First-principles data

compound  symmetry  system  theory  remark  result
NiAs-type IrSn  P63/mmc  (11-20) surface, 8.1 Å film  DFT-PBE  doubtful  density of states within about 0.2 eV of the Fermi level 0.653 states/eV per atom
InB2Sb3  Imm2  -  DFT-PBE  -  density of states within about 0.2 eV of the Fermi level 0.107 states/eV per atom
hcp Li  P63/mmc  -  DFT (LDA)  -  density of states within about 0.2 eV of the Fermi level 0.500 states/eV per atom; mean Fermi velocity 7.527 10⁵ m/s
titanium monosilicide  Cmmm  (100)-oriented surface, t_film = 10.8 Å  DFT-r2SCAN  doubtful  density of states within about 0.2 eV of the Fermi level 0.542 states/eV per atom